TiFe2Rh (space group F-43m) by r2SCAN => site-resolved magnetic moment (Ti) -0.54 μB, site-resolved magnetic moment (Rh) 0.57 μB